DFT results

Formula, Symmetry, Functional, E_f [eV/atom], experimental value
RbCu2TaSe4, "Ama2, No. 40", r²SCAN+rVV10, -0.9, -
Ta2Mn3Ir, "P63/mmc, No. 194", r2SCAN meta-GGA, -0.3, -
ThAlGe, "I41md, No. 109", r2SCAN meta-GGA, -0.6, -
AgHgSe, C2/m, r²SCAN+rVV10, -0.1, -
Gd3SnO, "Pnma, No. 62", r2SCAN meta-GGA, -1.6, -
Ni3Ir2, "C2/m, No. 12", r2SCAN meta-GGA, 0.0, -
Ba2MoO3F4, Cc, r2SCAN meta-GGA, -3.4, -
Lu7GaW8O32, "C2, No. 5", r²SCAN+U, -2.8, -
PbSn2As2, "R-3m, No. 166", r²SCAN+rVV10, -0.1, -
Sr2Si3, "P21/m, No. 11", r2SCAN meta-GGA, -0.5, -
Gd11Ni4In9, "Cmmm, No. 65", r2SCAN meta-GGA, -0.6, -
Y24Cu7NiO48, P-1, r²SCAN+U, -3.1, -
NaPrSe2, "R-3m, No. 166", r2SCAN meta-GGA, -2.0, -
copper indium ditelluride, "I-42d, No. 122", r2SCAN meta-GGA, -0.4, formation enthalpy = -0.2775 eV/atom
C15 Laves phase BaPt2, -, r²SCAN+rVV10, -0.9, -
PbCd15Se16, "Im-3m, No. 229", B3LYP, -0.6, -
Mo2NiP, P21/m, r2SCAN meta-GGA, -0.3, -
Ce2OsSi, "R3m, No. 160", r2SCAN meta-GGA, -0.5, -
Sr3Ga4O9, P-1, HSE06+D3, -2.5, -
TiSnO3, "I4/m, No. 87", r2SCAN meta-GGA, -2.5, -
BaAl5, "P6/mmm, No. 191", r²SCAN+rVV10, -0.2, -
magnesium diselenite, "Pbcn, No. 60", r2SCAN meta-GGA, -1.4, -
Si2(CN2)N2, "Aea2, No. 41", r2SCAN meta-GGA, -0.8, -
TbAgAs2, "Pnma, No. 62", r²SCAN+rVV10, -0.9, -